Computed values

formula  space group  case  method  remark  density of states within about 0.4 eV of the Fermi level [states/eV per atom]
HfZrSbAs  P63mc  neutral Sb-on-As antisite, 32-atom cell  HSE06  -  0.245
Ba₃LaTa₂O₉  P3̄m1  antimony at the tantalum position, 1 of 6 replaced  r2SCAN  doubtful: the average over energy may be far from the value at the Fermi level itself, and can even change the other way  0.153
V₃Ag₂  I4/mmm  iron at the vanadium position (8-fold site), 1 of 15 replaced  HISS  -  0.530
Y2Ga2S  C2/m  -  LDA  -  0.244